DFT results

| Formula | Symmetry | System | Method | Change of the net moment by a vacancy [μB] |
|---|---|---|---|---|
| Ba3GeO5 | I4/mcm | neutral O vacancy | r2SCAN | 0.00 |
| Co₃Ni₂O₈ | Imm2, No. 44 | neutral vacant oxygen site | r2SCAN | 0.00 |
| Zn₂CdO₃ | Cmc2₁, No. 36 | neutral vacant zinc site | r2SCAN+rVV10 | 1.75 |
| Ti₃CrLa₃O₁₂ | Pm, No. 6 | neutral vacant oxygen site | r2SCAN+U | 0.89 |
| V₃SiN | Cmcm, No. 63 | neutral vacant nitrogen site | r2SCAN | 0.00 |
| TlPtLaH₂ | P6₃/mmc, No. 194 | neutral vacant lanthanum site | r2SCAN | 0.00 |
| PbGeS₂ | P2₁/c, No. 14 | neutral vacant sulfur site | r2SCAN | 0.00 |
| BaMoP₂O₈ | P-1, No. 2 | neutral vacant molybdenum site | r2SCAN+U | 2 |
| WTe₄O₅F₂₀ | P-1, No. 2 | neutral vacant tellurium site | r2SCAN+rVV10 | 0.00 |
| GaFeMn | Pnma, No. 62 | neutral vacant manganese site | r2SCAN | -3.51 |
| Lu2PdO4 | P21/c | neutral O vacancy | r2SCAN | 0.00 |
| SnInTe | R-3m, No. 166 | neutral vacant tellurium site | r2SCAN+rVV10 | 0.00 |